A C–H defect pair (Cᵢ–Hᵢ) in diamond cubic Si (charge +1, Cs symmetry, local vibrational mode: the highest of 7, mainly a stretch of C-H) was studied in r2SCAN meta-GGA, where its v = 0 → 1 transition wavenumber in this mode's one-dimensional anharmonic potential equals 2807 cm-1, its anharmonic first-overtone frequency equals 5457 cm-1, its anharmonic fundamental wavenumber with deuterium substituted for hydrogen equals 2089 cm-1, its anharmonicity-corrected H/D isotopic wavenumber ratio equals 1.344 and its relative anharmonic correction to the harmonic frequency equals -5.0 %. Within r²SCAN+rVV10, Al-doped polar orthorhombic HfO₂ (Pca2₁) with Al on 6.25% of cation sites and charge-compensating vacancies on 1.56% of O sites (on a (111) polar-phase template at +2% epitaxial strain, in its own energetically favored orientation, one Hf₃₀Al₂O₆₃ quasirandom configuration) is found to have a Bader charge of Al (average) of 2.60 e, a Bader charge of Hf (average) of 2.73 e and a Bader charge of O (average) of -1.38 e. Within LDA on r²SCAN+rVV10 geometries, lanthanum replacing zirconium paired with a vacancy of oxygen at the 180-degree domain wall on (010) in polar orthorhombic (Pca21) ZrO₂ (Pbca-like wall with tetragonal mode reversed and polar layers in registry, q = +1, defect pair at (0, 0, 0) and (-0.25, -0.25, -0.25) in the nonpolar parent cell, 3-fold coordinated O site, one pair per 54 Å² of wall) (remark: not checked against measurements; the defect changes its form as the wall passes; uncorrected for its images' field, which can attract the wall) is found to have an absolute difference in defect energy between the two domains of 1.291 eV. Within harmonic transition-state theory on RPBE//rev-vdW-DF2, bond scission in MoO₂Cl₂* giving MoOCl₂* + O* on Si-terminated tetragonal MoSi₂(112) after adsorption of an additional 16.9 Si atoms nm⁻² (surface cell area 1.24 nm²) (remark: the layer has a lower arrangement that the search missed; the saddle has no imaginary mode on a rigid slab; the surface itself rearranges; counts from the reactant's rearranged layer; the top may be too high, as its layer is in a higher form than the reactant's; the saddle is mainly another motion than the bond's breaking; may be too fast, as any rise to the separated fragments isn't counted; further bonds break past the saddle) is found to have a common logarithm of the reaction probability per molecule striking the surface from the gas at 300 °C of -2.6. Within r²SCAN+rVV10, monoclinic P21/c ZrO₂ with uncompensated V_O on 1.56% of the O sites (Zr₃₂O₆₃ cell at its equilibrium lattice parameters) (remark: not checked against measurements) is found to have a shortest cell edge in the pseudocubic setting of 5.124 angstrom, a bpc (apc ≤ bpc ≤ cpc) of 5.237 angstrom and a maximum pseudocubic lattice parameter of 5.275 angstrom. Within scalar-relativistic r²SCAN, the F–Al pair (neutral atoms, isolated) (lowest electronic state found, interaction energy divided by the bare nuclear Coulomb repulsion) (remark: not checked against measurements) is found to have a screening function at an interatomic distance of 0.8 Å of 0.0363, a screening function at an interatomic distance of 0.9 Å of 0.0222, a screening function at an interatomic distance of 1 Å of 0.0121, a screening function at an interatomic distance of 1.1 Å of 0.00515, a screening function at an interatomic distance of 1.2 Å of 0.000525 and a screening function at an interatomic distance of 1.3 Å of -0.00252. Within HSE06 hybrid DFT, S on the N site (SN) in β-Si₃N₄ in P6₃/m (3-fold Si-coordinated N site, mean distance 1.74 Å, total magnetic moment 1 μB for q = -2 and 0 μB for q = -3, metastable configuration for q = -2) (remark: it has rearranged away from the named sites; one charge is never the lowest (negative U); such values missed their lab check) is found to have a 0 K emission peak width (FWHM) for capture of a VBM hole by the -3 charge state of 0.46 eV. Within ωB97X-D3(BJ), gaseous Ta(SiHCl2)Cl4 is found to have a μ_tot of 1.02 D. Within r²SCAN+rVV10 + transition-state theory with a kT/h prefactor, an N-Ga3 dangling bond near the polar GaN/Si₃N₄ interfaces (1.0 Å into the GaN from interface 2, the N face, (000-1), of GaN against Si3N4, total charge 0, reaction: among the atoms of N• + H2, a step that breaks N-Si and forms N-H and Si-N) (remark: one path at one site in one model; a more direct path may be much lower; not checked against measurements) is found to have a common logarithm of the forward rate coefficient in s⁻¹, with zero-point correction, at 125 °C of -0.8 and a common logarithm of the forward rate coefficient in s⁻¹, with zero-point correction, at 400 °C of 5.0. Within r2SCAN meta-GGA, InP in F-43m (in shear on (110) along [1-10], other stresses relaxed) (remark: not checked against measurements; another distortion may set in much earlier) is found to have a critical engineering shear strain at the stress peak of 49 %. Within r²SCAN+rVV10, the etch step (*O)3Si(CH3) + H2O(g) → (*O)3Si(OH) + CH4(g) (H2O replacing CH3) on a-SiO₂ (4.1 Si-CH₃/nm²) (initial d(Si-O) = 1.62, 1.64, 1.67 Å and d(Si-C) = 1.85 Å at the reacting Si, 1.85 Å bond broken, cell area 1.45 nm²) (remark: may include the release of crowding strain; one patch of a glass that a learned potential made; one site of one small amorphous model) is found to have a vacuum-referenced energy of the slab's highest occupied state after reaction and desorption of any volatile product of -7.23 eV, an E_LUMO of the reacted slab (E_vac = 0, any gas product removed) of -1.11 eV and a change in supercell dipole along the outward surface normal, from the pre-reaction surface to the post-reaction surface free of gaseous products of 0.02 e Å. Within PBE0-D3(BJ)/SMD//B3LYP-D4 with no outer waters, the aqueous equilibrium [Ni(H2O)6]²⁺ + C2H4O7P2⁴⁻ ⇌ [Ni(C2H4O7P2)(H2O)4]²⁻ + 2 H2O (ligand, in any protonation state: 1-hydroxyethane-1,1-diphosphonate) (remark: the same calculation in ωB97M-V/SMD missed its lab check; the method's mean absolute error on like measurements is 8.8 log units) is found to have a log₁₀ K_bind (25 °C) of 31.2. Within PBE0-D3(BJ)//ωB97X-D3(BJ), the gas-phase ion-pair formation e⁻ + MoMeCl2 → MoMeCl⁺ + Cl⁻ + e⁻ (remark: not checked against measurements) is found to have an Eth (thermochemical, 0 K) of 8.56 eV. Within scalar-relativistic r²SCAN, the Sc–Re pair (neutral atoms, isolated) (lowest electronic state found, interaction energy divided by the bare nuclear Coulomb repulsion) (remark: not checked against measurements; lacks spin-orbit coupling, which matters here) is found to have a screening function at an interatomic distance of 1.6 Å of 0.000195, a screening function at an interatomic distance of 1.8 Å of -9.12e-05 and a screening function at an interatomic distance of 2 Å of -0.000221. Within ωB97M-V//PBE0-D3(BJ), the gas-phase reaction Ga(NMe2)3 + HF → GaF(NMe2)2 + HNMe2 (remark: not checked against measurements; the reactants first form a complex; the barrier from the reactants' complex may be much higher) is found to have an enthalpy of activation at 298 K (one step, relative to separated reactants) of -44.2 kJ mol⁻¹, a one-step Gibbs free energy barrier at 298 K and 1 bar relative to the separated reactants of -3 kJ mol⁻¹, a one-step Gibbs free energy barrier at 500 K and 1 bar relative to the separated reactants of 26 kJ mol⁻¹ and a one-step Gibbs free energy barrier at 700 K and 1 bar relative to the separated reactants of 55 kJ mol⁻¹. Within harmonic transition-state theory on RPBE//rev-vdW-DF2, the reaction Ti(CH3CH(CH3)O)2* + H* → Ti(CH3CH(CH3)O)* + CH3CH(CH3)OH* on Al-terminated Al3Ti(110) (remark: the saddle is only one stage's, and another may be higher; DFT didn't follow the whole path) is found to have a log10(kf/s⁻¹) at 200 °C, per site at unit coverages of -7.6, a log10(kf/s⁻¹) at 300 °C, per site at unit coverages of -3.9, a log10(kf/s⁻¹) at 400 °C, per site at unit coverages of -1.4 and a log10 kb (s⁻¹ per site, unit coverages) at 300 °C of 4.8.